| Crystal | Space group | Functional | Result |
|---|---|---|---|
| Sc6Ni2In | Immm | r²SCAN | average Bader charge of Sc 1.15 e; average Bader charge of Ni -2.25 e; average Bader charge of In -2.37 e |
| RbCrUO6 | P2_1/c, monoclinic | r2SCAN+U | bulk modulus K 40 GPa |
| Cu3GaTe4 | R3m, rhombohedral | r2SCAN+rVV10 | imaginary part of the interband dielectric function at 0.5 eV 34; imaginary part of the interband dielectric function at 0.75 eV 13; imaginary part of the interband dielectric function at 1 eV 9.3; imaginary part of the interband dielectric function at 1.25 eV 6.6; imaginary part of the interband dielectric function at 1.5 eV 4.9; imaginary part of the interband dielectric function at 2 eV 3.7 |
| C20H28CuN10O8 | P-1, triclinic | r2SCAN+rVV10 | elastic stiffness C24 4.1 GPa; elastic stiffness C25 0.5 GPa; elastic stiffness C26 1.1 GPa; elastic stiffness C34 -5.6 GPa; elastic stiffness C35 5.1 GPa; elastic stiffness C36 -0.5 GPa |
| PdAu2O4 | P4/ncc | r²SCAN | imaginary part of the interband dielectric function at 0.5 eV 13; imaginary part of the interband dielectric function at 0.75 eV 5.3; imaginary part of the interband dielectric function at 1 eV 6.9; imaginary part of the interband dielectric function at 1.25 eV 6.6; imaginary part of the interband dielectric function at 1.5 eV 12; imaginary part of the interband dielectric function at 2 eV 7.6 |
| Y2ScPd | P4/mmm | r²SCAN | imaginary part of the interband dielectric function at 0.5 eV 28; imaginary part of the interband dielectric function at 0.75 eV 36; imaginary part of the interband dielectric function at 1 eV 26; imaginary part of the interband dielectric function at 1.25 eV 26; imaginary part of the interband dielectric function at 1.5 eV 27; imaginary part of the interband dielectric function at 2 eV 12 |
| MoCr3N | Pm-3m, cubic | r²SCAN | elastic stiffness C11 349 GPa; elastic stiffness C12 90.3 GPa; elastic stiffness C44 116 GPa |
| WCrPt14 | P4/mmm, tetragonal | r²SCAN | atomic volume 15.2 Å3/atom |
| La3Zn2Ga | Cmmm, orthorhombic | r²SCAN | Drude plasma frequency 3.51 eV; root mean square (RMS) electron velocity on the Fermi surface 3.29 ×10⁵ m/s; ρ·λ 16.0 ×10⁻¹⁶ Ω m²; minimum plasma frequency 3.09 eV; max. plasma freq. 3.75 eV; electrical resistivity times electron mean free path (ρ·λ) for transport along the best axis 13.6 ×10⁻¹⁶ Ω m² |
| Na2RhO2F | P-3m1, trigonal | r²SCAN | EFG tensor eigenvalue Vzz for Rh -0.95 ×10²¹ V/m²; (Vxx − Vyy)/Vzz at the Rh site 0.00; EFG tensor eigenvalue Vzz for F 0.65 ×10²¹ V/m²; (Vxx − Vyy)/Vzz at the F site 0.00 |
| SrPd3In2 | P6/mmm, hexagonal | r²SCAN | Drude plasma frequency 4.81 eV; root mean square (RMS) electron velocity on the Fermi surface 9.60 ×10⁵ m/s; ρ·λ 22.2 ×10⁻¹⁶ Ω m²; minimum plasma frequency 2.44 eV; max. plasma freq. 7.59 eV; electrical resistivity times electron mean free path (ρ·λ) for transport along the best axis 9.60 ×10⁻¹⁶ Ω m² |
| Ca3AgAu2 | Cmmm, orthorhombic | r²SCAN | bulk modulus K 50 GPa |